DFT results

Crystal; Symmetry; Theory; Closest atom–atom distance [angstrom]
FeAsS; P2₁/c; DFT-PBEsol; 2.163
PdLaKO₃; C2/m; DFT-PBE; 2.019